C (Fd-3m, no. 227), oxygen at a substitutional site (O_C), spin magnetic moments of 1 and 0 μB in charge states +1 and 0, respectively by HSE (remark: the spin is unsure; may be a broken-symmetry spin state; other motions may carry the capture; the carrier changes its orbital on the way; such barriers missed their lab check, and real ones can be far lower) => E_b (Marcus), hole capture, q = 0 0.47 eV